DFT results

Task: estimate the PET-OMat-S (machine-learned potential) result for ordered Ga₀.₅Al₀.₅N (P4/mmm, No. 123) (at 10 GPa).
Answer: average volume per atom 9 Å3/atom

Q: What does PET-OMAD-S (machine-learned potential) give for ordered Sn₀.₂₅Si₀.₇₅ (P-4m2, No. 115)?
A: The Hill shear modulus is 35.34 GPa, the Young's modulus E in the Hill approximation is 90.96 GPa, the ω_max(Γ) of the simulation cell is 452.4 1/cm, the enthalpy of mixing ΔH_mix with respect to pure Fd-3m tin and Fd-3m silicon is 110.4 meV/atom, the Hill-averaged Poisson ratio is 0.287 and the isotropic aggregate V_P is 5.707 km s⁻¹.